First-principles data

Formula; Space group; System; Method; Remark; Calculated E_g [eV]; experiment
Co1 Ni2 Pt1; I-4m2; (100)-oriented surface, thickness t = 5.4 Å; DFT-HSE06; -; 0.00; -
Ni6 Pt1; R-3; -; DFT-PBEsol; -; 0.00; -
Cd1 F6 K2 Na1; I4/m; -; HISS; -; 0.00; -
RuRh4; R-3m; (10-11) surface, 9.2 Å film; DFT-PBEsol; -; 0.00; -
Hf1 Pd5 Sc4; P4/mmm; -; HSEsol; -; 0.00; -
CoPt3Se6; R-3; -; r²SCAN+rVV10; -; 0.00; -
plutonium(III) oxybromide (PuOBr); P4/nmm; (100)-oriented surface, thickness t = 10.1 Å; optPBE-vdW; doubtful; 0.00; -
Au1 In4 Ni2; R-3m; (10-11)-oriented surface, thickness t = 7.2 Å; DFT-HSE06; -; 0.00; -
As1 Fr1 Na2 S4; I-42m; (100)-oriented surface, thickness t = 14.4 Å; HISS; -; 3.64; -
Co6 Cu1; C2/m; (001)-oriented surface, thickness t = 7.3 Å; DFT-PBEsol; -; 0.00; -
Al3 Ni2 Pd1; P4/mmm; (101)-oriented surface, thickness t = 5.5 Å; DFT-PBEsol; -; 0.00; -
Ag5 Sn1; Cmmm; (010)-oriented surface, thickness t = 18.1 Å; DFT-HSE06; -; 0.00; -
Fr4 Hf1 Te4; I-42m; (110)-oriented surface, thickness t = 21.9 Å; DFT-PBEsol; -; 2.05; -
Cu2 Ge1 Hg1 S2 Te2; Pmn21; -; SG4; -; 0.00; -
hexalithium uranate (Li6UO6); R-3m; (10-11)-oriented surface, thickness t = 5.2 Å; HSEsol; -; 4.15; -
Al6 Cu2 Ru1; P-3m1; -; DFT-HSE06; -; 0.00; -
YInGaN3; -; (100) film, about 11 Å thick (on the ordered crystal's own axes); mBEEF; -; 1.68; -
Cu8 In1 Ni4 Sn3; I4mm; -; DFT-r2SCAN; -; 0.00; -
Al1 Nb2 O8 Y1; C2; -; DFT-HSE06; -; 4.18; -
Co1 Ge4 La2 Pt1; Amm2; -; HISS; -; 0.00; -
Cu1 Ir1 S2; C2/m; (100)-oriented surface, thickness t = 11.7 Å; DFT-HSE06; -; 1.59; -
La4 O1 Zn2; I4/mmm; -; HSE12; -; 0.00; -
wurtzite aluminium arsenide; -; -; BLYP; -; 1.51; AlAs (F-43m): band gap = 2.16 eV (298 K)
Cu1 Pt1 W1; P4/nmm; (100)-oriented surface, thickness t = 6.9 Å; DFT-HSE06; -; 0.00; -
Ag3 Ba1 Sb2; C2/m; -; HISS; -; 0.00; -
chromium diarsenide (CrAs2); Cmc21; (010)-oriented surface, thickness t = 22.7 Å; BLYP+U; -; 0.00; -
Al3 Ir2 Pd1 Zr3; -; film, in (10-10) orientation,, ~12 Å thick, indexed on the ordered crystal's axes; DFT-HSE06; -; 0.00; -
ordered Cd0.4Hg0.6S0.2Te0.8; Cm; -; DFT-HSE06; -; 0.38; -
Y2NBi; P4/nmm; (100) surface, 11.3 Å film; DFT-PBEsol; -; 0.00; -
K2Au2ZrS4; C222; -; DFT-HSE06; -; 2.03; -
ordered MoReS2.5Se1.5; Pm; -; HSE06+D3(BJ); -; 0.00; -
Al1 As1 B3 Sb3; Pmm2; -; DFT-HSE06; -; 0.50; -